Computed values

With HSE06, we obtain for Zn₄SeS₃ (space group P4̄3m, No. 215) a calculated least direct gap of 2.95 eV, a density of 4.37 g/cm³ and an energy above competing phases of 8 meV/atom.

Calculations on YScO₂(O₂) (space group P2₁/m, No. 11) with HSE06 yield a calculated least direct gap of 5.54 eV, a calculated band gap with spin-orbit coupling of 5.37 eV, a density of 4.68 g/cm³ and an energy above competing phases of 99 meV/atom.

Calculations on Zn5In2Te8 (space group I-4m2) with HSE06 yield a calculated least direct gap of 1.49 eV, a calculated band gap with spin-orbit coupling of 1.23 eV, a density of 5.55 g/cm³ and an energy above competing phases of 11 meV/atom.

Calculations on KZnAs (space group P6̄m2, No. 187) with HSE06 yield a calculated least direct gap of 1.17 eV.

Calculations on Ag₃AsSe₄ (space group Pmn2₁, No. 31) with HSE06 yield a calculated least direct gap of 0.96 eV.

Calculations on PbGeO₃ (space group R3̄, No. 148) with r2SCAN yield a calculated least direct gap of 3.87 eV.

With HSE06, we obtain for (NO₂)PtF₆ (space group Cmmm, No. 65) a calculated least direct gap of 1.37 eV.

With HSE06, we obtain for SrAs (space group P6̄2m, No. 189) a calculated least direct gap of 1.52 eV.